First-principles data

We ran LDA on r2SCAN+rVV10 geometries on the 3-cation-layer unsupported (100) slab of anatase TiO2 (space group I41/amd) (zero adsorbate coverage) (remark: not checked against measurements; these methods wrongly put other TiO2 phases below rutile) and found that its excess energy of the underlying bulk polymorph over bulk rutile (P42/mnm) is -35.8 meV per cation.